Computed values

r2SCAN meta-GGA gives CaSiO3 (space group Pbca) (remark: with a line 89% as strong at 1048 cm⁻¹) a frequency of the most intense IR-active phonon from 770 to 1250 cm⁻¹ of 962 cm-1.